Simulation summary

## Ca4FeN4 (001) surface in No. 73, N termination above 2 Ca, from the bulk band edges
DFT (r2SCAN) results
ionization potential (IP): 3.95 eV

## F6LiRh (10-14) surface in No. 148, F termination above F, from the bulk band edges
DFT (r2SCAN) results
ionization potential (IP): 8.51 eV